Computed values

Crystal & Case & Functional & Remark & Principal ²⁷Al hyperfine coupling of smallest magnitude [MHz] & Intermediate-magnitude principal component of A(²⁷Al) [MHz] & Largest-magnitude principal value of the ²⁷Al hyperfine tensor [MHz] \\
\hline
w-AlN & Sc substitutional on Al complexed with a Ge substitutional on Al (Sc$_{Al}$–Ge$_{Al}$), charge 0, spin 1/2, about C1 symmetry, nucleus: Al with 4 N at 1.88 to 1.90 Å, 5.23 Å from the atom with the most spin & hybrid DFT (HSE06) & this charge is never the stable one; rough, as it's sensitive to the k-mesh; the isotropic part lacks core polarization & 16.6 & 16.6 & 18.6 \\